AlIr<sub>2</sub>LaB (Cmcm) was studied in r2SCAN, where its principal EFG component V<sub>zz</sub> at the Ir site equals -14.9 ×10²¹ V/m² and its iridium electric field gradient (EFG) asymmetry parameter equals 0.08.
Ir-193 Moessbauer spectrometry of Ir<sub>2</sub>Sr<sub>3</sub>Ge<sub>4</sub> (C2/m) was studied in r2SCAN, where its iridium quadrupole splitting Δ equals -3.71 mm/s, its principal EFG component V<sub>zz</sub> at the Ir site equals -23.2 ×10²¹ V/m² and its iridium electric field gradient (EFG) asymmetry parameter equals 0.48.
Pt<sub>6</sub>MnSb (P4/mmm) was studied in r2SCAN with spin–orbit coupling, where its orbital magnetic moment of manganese with spins along c equals 0.027 μB and its m<sub>orb</sub>(Mn) for M ∥ [110] equals 0.026 μB.
LaYPtZn (Amm2) was studied in r2SCAN, where its lanthanum electric field gradient (EFG) asymmetry parameter equals 0.22.
The 197Au Mössbauer spectrum of AuSb4Te7 (P-3m1) was studied in r2SCAN+rVV10, where its gold quadrupole splitting Δ equals 0.25 mm/s, its principal EFG component V<sub>zz</sub> at the Au site equals 2.39 ×10²¹ V/m² and its gold electric field gradient (EFG) asymmetry parameter equals 0.00.
Fm-3m lead telluride (110) with a P31c silicon nitride (10-10) overlayer was studied in r2SCAN+rVV10 with HSE06 band edges (remark: this method missed its lab check), where its CBM of Si<sub>3</sub>N<sub>4</sub> relative to PbTe equals 4.06 eV.
Within r2SCAN+rVV10, Bi<sub>6</sub>AuPd (R-3) is found to have a formation energy per atom including spin-orbit coupling of 0.003 eV/atom.
Au-197 Moessbauer spectrometry of AlZnAu<sub>2</sub>Ba (I-4m2) was studied in r2SCAN, where its gold quadrupole splitting Δ equals 1.10 mm/s, its principal EFG component V<sub>zz</sub> at the Au site equals 9.76 ×10²¹ V/m² and its gold electric field gradient (EFG) asymmetry parameter equals 0.63.